| Crystal | Space group | Functional | Mean atomic volume [Å³ per atom] |
|---|---|---|---|
| Au-In-Bi compound Au2InBi | Pmmn, orthorhombic | DFT (r2SCAN) | 24.0 |